Crystal & Symmetry & Case & Functional & Result \\
\hline
La3GaO6 & Cmc2_1, No. 36 & (221) surface plane & r²SCAN & surface energy γ 0.97 J/m² \\
NO2F & C2/c & (11-2) surface & r²SCAN+rVV10 & surface energy γ 0.11 J/m² \\
Sb2O3F3 & R32, No. 155 & - & r²SCAN, from the optical spectrum & conduction-electron plasma energy 3.45 eV \\
Cu6SnSb & P-6m2 & - & r²SCAN & modulus of rigidity (G) 37 GPa; modulus of elasticity in tension 100 GPa \\
Mn9As3Te4 & I-4m2, No. 119 & double counting: fixed, bands: r2scan, kelvin: 600 & r²SCAN+DMFT at 600 K with a fixed double counting, paramagnetic, with an assumed rate for phonons & ρ(T = 600 K) calculated within DMFT 1106 μΩ cm; DMFT thermopower in the paramagnetic state at 600 K -11 μV K⁻¹ \\
Ti3Re2Ge3 & P6_3/mcm, No. 193 & - & PBEsol & E_f -0.40 eV per atom \\
CuNi3O4 & I4/mmm, No. 139 & - & r²SCAN+U & E_f -1.07 eV per atom \\
MgTe2 & Pnnm & - & r²SCAN+rVV10 & mass density 5.15 g/cm³; formation energy ΔEcp relative to the most competing phases 45 meV per atom; cohesion energy 2.93 eV per atom \\